Computed values

formula & case & method & remark & result \\
\hline
the aqueous cleavage of the Hf-O bond of Hf(OH)3-OHf(OH)3 (a cluster model of HfO2) by HBr & 3 further explicit waters, etchant at 1 mol/L, its parts already together, a path on which the metal first binds the new group & r2SCAN-D4/SMD//B3LYP-D4 & this method missed its lab check; the metal has fewer neighbors than in many solids, so may react far more easily than its film; the metal may hold too few waters; ωB97M-V's barriers on metals are below measured ones; forms with a further bridge, which can be much lower, were left out & effective activation Gibbs energy at 25 °C (maximum rise above the lowest preceding minimum, reactants included) 50.2 kJ mol⁻¹; common logarithm of the transition-state theory (TST) rate per bond per second with 1 molar pre-associated etchant at 25 °C 4.0 \\
gaseous zirconium tetrabromide (ZrBr4) & Br atom (bonded to Zr; one of 4 alike), isolated molecule & HSE06 ΔSCF on r2SCAN+rVV10 geometries & its lab check passed, but lacked some of these elements & bromine 3d5/2 ionisation energy referred to the vacuum level and calibrated against one measured line 76.10 eV; Br 3d5/2 binding energy minus that of Br bonded to H in gaseous HBr -1.26 eV \\
monoclinic HfO$_{2}$ & Mg at the Hf position ($\mathrm{Mg_{Hf}}$), charge -2, no free-carrier scattering, 1e20 defects/cm³, axes a < b < c & PBEsol (partly with r2SCAN force constants) + T-matrix and Boltzmann transport & the same calculation in r2SCAN missed its lab check on dopants that give free carriers; the defect's scattering is probably a little low; the host's anharmonic force constants fit less well than usual & lattice thermal conductivity along the a axis at 300 K 10.8 W m⁻¹ K⁻¹; b-axis lattice thermal conductivity κ$_{lat}$ at 300 K 12.4 W m⁻¹ K⁻¹; lattice thermal conductivity κ$_{L}$ along c* at 300 K 9.50 W m⁻¹ K⁻¹ \\
the aqueous cleavage of the Si-O bond of Si(OSiH3)2(OH)-OSiH3 (a cluster model of SiO2) by HF with H3O⁺ & 3 further explicit waters, etchant at 1 mol/L, its parts already together, associative path & PBE0-D3(BJ)/SMD//B3LYP-D4 & this method missed its lab check & Gibbs energy change ΔG for forming the prereaction complex from the separated reactants at 25 °C 21.0 kJ mol⁻¹; activation free energy ΔG‡ from the isolated reactants to TS1 at 25 °C (H transfer with formation of the Si-F bond) 73.9 kJ mol⁻¹; G$_{rel}$ of the 1st intermediate (adduct, T = 25 °C, referenced to separated reactants) 56.0 kJ mol⁻¹; free energy of the hydrogen-transfer transition state TS2 with respect to the isolated reactants at 25 °C 56.0 kJ mol⁻¹; Gibbs free energy change from the separated reactants to the second intermediate, an adduct, at 25 °C 46.0 kJ mol⁻¹; free energy of the product complex with respect to the isolated reactants at 25 °C 20.2 kJ mol⁻¹ \\